Computed values

- gaseous TiCl2(NMe2), name: dichloro(dimethylamido)titanium: G0W0@ωB97X-D3(BJ)//ωB97X-D3(BJ) (remark: not checked against measurements) binding energy of occupied level 13 (counted from the highest, with levels of like energy grouped) 16.2 eV, binding energy of occupied level 14 (counted from the highest, with levels of like energy grouped) 16.5 eV, binding energy of occupied level 15 (counted from the highest, with levels of like energy grouped) 20.6 eV, binding energy of occupied level 16 (counted from the highest, with levels of like energy grouped) 23.6 eV, binding energy of occupied level 17 (counted from the highest, with levels of like energy grouped) 24.0 eV, binding energy of occupied level 18 (counted from the highest, with levels of like energy grouped) 28.0 eV
- abstraction RuCl4(g) + CH3(g) → RuCl3(g) + CH3Cl(g): PW6B95-D3(BJ)//ωB97X-D3(BJ) (remark: the same calculation in ωB97M-V missed its lab check on activation energies; a ground state's spin is unsure) activation enthalpy at 298 K (from separated reactants, quartet path) -43.3 kJ/mol
- α-cristobalite SiO2(101) with 4.9 single silanols per nm², Ni atom (in C3NiO3; bonded to 3 C, and to O of the surface) of the adsorbed product of the step Ni(CO)4 → Ni(CO)3* + CO, coverage 0.61 per nm²: r2SCAN ΔSCF on r2SCAN+rVV10 geometries (remark: its lab check passed, but had no case like this; its calibration, in a metal, may not carry over; the product may have lower forms; less sure for a transition metal in a compound) core-level Ni 2p3/2 binding energy (from the vacuum level of the adsorbate-free surface, calibrated to one measured line) 860.19 eV
- tetragonal germanium(IV) oxide, substitutional arsenic on the germanium site adjacent to a germanium vacancy, charge -2, spin 1/2, about C1 symmetry, nucleus: Ge with 6 O at 1.87 to 1.92 Å, 1.92 Å from the atom with the most spin: HSE06 hybrid DFT (remark: the isotropic part lacks core polarization) principal ⁷³Ge hyperfine value (smallest in size) 10.7 MHz, principal ⁷³Ge hyperfine value (middle in size) 10.9 MHz, principal ⁷³Ge hyperfine value (largest in size) 11.6 MHz
- an adatom of F on free-standing monolayer WSe2 (2H) under 2% biaxial compression: r2SCAN+rVV10 (remark: not checked against measurements) formation energy when neutral (from F2 gas) -0.66 eV
- GaAl3P4 [P-43m], substitutional molybdenum on the gallium site, alloy with an ordered atomic arrangement: r2SCAN meta-GGA (remark: this charge state isn't settled) Bader charge of the Mo atom (defect charge 0) 1.01 e
- am-Ga2O3, Ga atom (bonded to 4 O at 1.80 to 1.89 Å) (the higher in coupling of 2 such), defect-free, melt-quenched sample 7: HSE06 on r2SCAN geometries (remark: such values missed their lab check; a learned potential made the glass; the sign means little, as η is near 1) quadrupole coupling C_Q of ⁷¹Ga 19.9 MHz
- wurtzite GaN [P63mc], As on N's site next to As on N's site, net spin 0 μB at charge +2 and 1 μB at charge +1: HSE06 hybrid DFT (remark: such values missed their lab check) emission width at 0 K (electron capture at charge +2) 0.42 eV